formula  symmetry  theory  remark  energy of mixing from BeSe and MnSe in the F-43m structure [meV/atom]
MnBeSe2  P-4m2  DFT (LDA)  doubtful: it includes the strain energy of another functional's geometry  24.56